Calculated properties

a mean-field microkinetic model on RPBE//rev-vdW-DF2 (worse than guessing on published processes) predicts that thermal ALD of Ru on Ru(0001) using Ru(chd)(CO)₃ followed by O₂ and then NH₃ (doses: 10 Pa for 2 s then 100 Pa for 10 s then 100 Pa for 10 s, with 5 s purges, chd: 1,3-cyclohexadiene) (remark: this model missed its lab check; the model has no sink for the precursor's carbon, so any that stays limits growth; unlimited, CVD-like growth from an endless supply of gas) has a net GPC (Ru, 200 °C) of 160 atoms/nm².